Tl3Mg2MnCl9 [P-3m1]; r²SCAN+U+rVV10; average Bader charge of Tl: 0.80 e; average Bader charge of Mg: 1.74 e; average Bader charge of Mn: 1.48 e; average Bader charge of Cl: -0.82 e